* ZrCuGe2(112) surface (space group No. 129): BEEF-vdW, on RPBE's structures E_ads of OH (BEEF-vdW) -1.38 eV, BEEF-vdW chlorine adsorption energy E_ads -1.88 eV, ΔE_Cl* − ΔE_OH* (BEEF-vdW) -0.50 eV